Calculated properties

bare Cu(111), surface Cu atom (bonded to 9 Cu, and to Mo of the adsorbate; 0.1 Å below the adsorbate-free surface's top heavy atom) beside the adsorbed product of the step MoOCl4 → MoOCl3* + Cl*, coverage 1.14 per nm²
functional: r2SCAN ΔSCF on r2SCAN+rVV10 geometries
remark: its lab check passed, but had no case like this; may be in another magnetic state; the product may have lower forms
core-level Cu 2p3/2 binding energy (from the Fermi level, calibrated to one measured line): 932.96 eV
core-level Cu 2p3/2 binding-energy shift (relative to the substrate's own line): 0.16 eV
initial-state part of the Cu 2p3/2 shift (relative to the substrate's own line): 0.39 eV
final-state (screening) part of the Cu 2p3/2 shift (relative to the substrate's own line): -0.23 eV